DFT results

## LuNiO3 perovskite(001) surface (P2_1/c, no. 14), LuO termination above O and, on the other side, O termination above Ni
r²SCAN results
γ_avg: 1.93 J/m²
average tensile surface stress (τ11 + τ22)/2: 1.3 N/m

## CaPd3P(111) surface (Aea2, no. 41), P termination above Pd
r²SCAN results
γ_avg: 1.19 J/m²
average tensile surface stress (τ11 + τ22)/2: 1.1 N/m

## Fe3CoAl4(001) surface (P4/mmm, no. 123), Fe termination above Al, Fe, Al and Co and, on the other side, Al termination above Fe, Al and Co
r²SCAN results
γ_avg: 2.66 J/m²
average tensile surface stress (τ11 + τ22)/2: 1.6 N/m

## CrSn3(PO4)6 (R3), (01-12) surface, ending in O over half a plane of O and O and, on the other side, ending in half a plane of O over O
r²SCAN results
γ_avg: 0.79 J/m²
average tensile surface stress (τ11 + τ22)/2: 1.1 N/m

## BaPtGe(111) surface (P2_13, no. 198), a half-occupied layer of Ba termination above Pt and, on the other side, a half-occupied layer of Ba termination above Ge
r²SCAN results
γ_avg: 0.99 J/m²
average tensile surface stress (τ11 + τ22)/2: 0.3 N/m

## Pd8Al21 (I41/a), (100) surface, ending in Al over Al and Al and, on the other side, ending in Al over Al and PdAl3
r²SCAN results
γ_avg: 1.27 J/m²
average tensile surface stress (τ11 + τ22)/2: 1.8 N/m

## skutterudite LaRu4P12(211) surface, P termination above LaRu2 and, on the other side, P termination above P, P, P and Ru2P2
r²SCAN results
γ_avg: 1.73 J/m²
average tensile surface stress (τ11 + τ22)/2: 0.0 N/m

## A15 Nb3Ga(110) surface, a half-occupied layer of Nb termination above Nb and Nb and, on the other side, a half-occupied layer of Nb termination above Ga
r²SCAN results
γ_avg: 2.22 J/m²
average tensile surface stress (τ11 + τ22)/2: 1.8 N/m

## La2Ni7(01-12) surface (R-3m, no. 166), La termination above 2 Ni and, on the other side, 2 Ni termination above LaNi2
r²SCAN results
γ_avg: 1.57 J/m²
average tensile surface stress (τ11 + τ22)/2: 1.9 N/m

## HfRh4Zn3 (P4/mmm), (101) surface, ending in 2 Rh over HfZn and, on the other side, ending in 2 Zn over 2 Rh
r²SCAN results
γ_avg: 2.37 J/m²
average tensile surface stress (τ11 + τ22)/2: 1.5 N/m

## Mn13Si3(100) surface (P4mm, no. 99), Mn2Si2 termination above 4 Mn and, on the other side, 4 Mn termination above Mn3Si
r²SCAN results
γ_avg: 1.80 J/m²
average tensile surface stress (τ11 + τ22)/2: 0.4 N/m

## NdMnGeH(001) surface (P4/nmm, no. 129), 2 H termination above Nd and, on the other side, Nd termination above Ge
r²SCAN results
γ_avg: 1.55 J/m²
average tensile surface stress (τ11 + τ22)/2: 0.4 N/m

## EuNi5As3(021) surface (Cmcm, no. 63), Ni termination above Eu and, on the other side, Eu termination above Ni
r²SCAN results
γ_avg: 1.38 J/m²
average tensile surface stress (τ11 + τ22)/2: 0.8 N/m

## C12H16AgBF4N4O2(111) surface (P-4, no. 81), N (out of CN) termination above 2 H (out of CH2N), a half-occupied layer of C, HF, H, C3H3, a half-occupied layer of H and CH and, on the other side, a half-occupied layer of H termination above 2 H, a half-occupied layer of C, CN (out of CH2N), H, C (out of CN) and H
r2SCAN+rVV10 results
γ_avg: 0.21 J/m²
unoccupied surface-state position below the conduction band edge: 0.37 eV
average tensile surface stress (τ11 + τ22)/2: 0.1 N/m

## Sr2Ni3CuSi2(10-10) surface (P3m1, no. 156), a half-occupied layer of SrNiCu termination above 2 Si and, on the other side, a half-occupied layer of SrNiCu termination above SrNi2
r²SCAN results
γ_avg: 1.46 J/m²
average tensile surface stress (τ11 + τ22)/2: 1.0 N/m

## W2NiP3(001) surface (C2/m, no. 12), a half-occupied layer of P termination above P and W and, on the other side, a half-occupied layer of P termination above W
r²SCAN results
γ_avg: 1.76 J/m²
average tensile surface stress (τ11 + τ22)/2: 0.4 N/m

## HgCdTe2(10-10) surface (P3m1, no. 156), HgTe termination above CdTe and, on the other side, CdTe termination above HgTe
r2SCAN+rVV10 results
γ_avg: 0.27 J/m²
average tensile surface stress (τ11 + τ22)/2: 0.3 N/m

## SrNbVO6(11-20) surface (P3, no. 143), O termination above O and O
r²SCAN results
γ_avg: 0.76 J/m²
filled surface-state level above Ev: 0.32 eV
unoccupied surface-state position below the conduction band edge: 0.34 eV
average tensile surface stress (τ11 + τ22)/2: 0.6 N/m

## CaZn3(CO3)4(11-23) surface (R32, no. 155), a half-occupied layer of O termination above C (out of ZnC2), Ca, a half-occupied layer of O, O, O, a half-occupied layer of Zn, C, 2 O, 2 O (out of 3 O) and ZnC2 and, on the other side, O (out of 3 O) termination above a half-occupied layer of Zn, C, 2 O, a half-occupied layer of O, O, ZnC (out of ZnC2), 3 O, a half-occupied layer of O and C
r²SCAN results
γ_avg: 0.60 J/m²
filled surface-state level above Ev: 0.32 eV
unoccupied surface-state position below the conduction band edge: 0.24 eV
average tensile surface stress (τ11 + τ22)/2: 1.0 N/m

## ZrPd5 (Cmmm), (110) surface, ending in Pd over Pd, Pd and Zr and, on the other side, ending in Pd over Pd and Zr
r²SCAN results
γ_avg: 1.96 J/m²
average tensile surface stress (τ11 + τ22)/2: 1.7 N/m

## Au3SnP7(010) surface (P2_1/m, no. 11), AuSnP termination above Au and, on the other side, Au termination above 2 P
r²SCAN results
γ_avg: 0.78 J/m²
average tensile surface stress (τ11 + τ22)/2: -0.1 N/m

## Ca5Mg4Rh4(100) surface (I4/m, no. 87), Ca termination above Rh and, on the other side, Rh termination above Mg
r²SCAN results
γ_avg: 0.92 J/m²
average tensile surface stress (τ11 + τ22)/2: 0.6 N/m

## Cu5Sn2S7(20-1) surface (C2, no. 5), a half-occupied layer of Cu termination above S
r²SCAN results
γ_avg: 0.48 J/m²
average tensile surface stress (τ11 + τ22)/2: -0.1 N/m

## TiCoGe(10-10) surface (P-62m, no. 189), Co termination above Ge and, on the other side, TiCoGe termination above Co
r²SCAN results
γ_avg: 2.33 J/m²
average tensile surface stress (τ11 + τ22)/2: 2.3 N/m

## La11Y5O24(011) surface (C2, no. 5), 3 O termination above 3 O and O and, on the other side, 3 O termination above 3 O and 6 O
r²SCAN results
γ_avg: 0.80 J/m²
filled surface-state level above Ev: 0.37 eV
average tensile surface stress (τ11 + τ22)/2: 0.4 N/m

## CdGa4P4S(10-14) surface (R3m, no. 160), a half-occupied layer of Ga termination above S and, on the other side, a half-occupied layer of Ga termination above GaP
r²SCAN results
γ_avg: 1.03 J/m²
average tensile surface stress (τ11 + τ22)/2: 0.9 N/m

## La8SnBi5(001) surface (I-4, no. 82), a half-occupied layer of Sn termination above 2 La
r2SCAN+rVV10 results
γ_avg: 0.98 J/m²
average tensile surface stress (τ11 + τ22)/2: 0.3 N/m

## A15 V3Sb(110) surface, Sb termination above V and, on the other side, V termination above V and V
r²SCAN results
γ_avg: 2.31 J/m²
average tensile surface stress (τ11 + τ22)/2: 3.8 N/m

## HgIn (R-3m), (10-11) surface, ending in In over Hg and, on the other side, ending in Hg over In
r²SCAN results
γ_avg: 0.45 J/m²
average tensile surface stress (τ11 + τ22)/2: 0.2 N/m

## LaRhPd (Imma), (101) surface, ending in Pd over La and, on the other side, ending in La over Rh2Pd
r²SCAN results
γ_avg: 1.27 J/m²
average tensile surface stress (τ11 + τ22)/2: 2.3 N/m

## Sc7Si2Te2(011) surface (Imm2, no. 44), Sc termination above Sc and Te
r²SCAN results
γ_avg: 0.88 J/m²
average tensile surface stress (τ11 + τ22)/2: 1.0 N/m

## V2CrGe (P42/mmc), (101) surface, ending in VCr over 2 Ge and, on the other side, ending in 2 V over VCr
r²SCAN results
γ_avg: 2.59 J/m²
average tensile surface stress (τ11 + τ22)/2: 0.0 N/m